Computed values

According to LDA, β-zirconium monosilicide (+2.25% uniaxial deformation along [100]) has a density of states N(E) averaged over approximately EF ± 0.2 eV of 0.266 states/eV per atom, a ⟨vF⟩ of 4.812 10⁵ m/s, a strain energy per atom of 4.472 meV per atom and a longitudinal stress in uniaxial tension (+) or compression (−) of 3.848 GPa.